{"formula": "copper mercury cobalt sulfide (CuHgCo2S4)", "sg": "P2/m", "xc": "DFT-HSE06", "calculated band gap [eV]": 0.0}
{"formula": "MgZn5Ge3O12", "sg": "P1", "xc": "TASK", "calculated band gap [eV]": 4.2}
{"formula": "mercury antimonide (HgSb2)", "case": "(110)-oriented slab, ca. 10 Å thick, outermost antimony exchanged for arsenic", "xc": "DFT-HSE06", "calculated band gap [eV]": 0.0}
{"formula": "Hf3Co2Cu", "sg": "P4/mmm", "xc": "v2-sregTM", "calculated band gap [eV]": 0.0}